Calculated properties

[HSE06 hybrid DFT] spinel cobalt manganite: calculated bandgap energy = 2.83 eV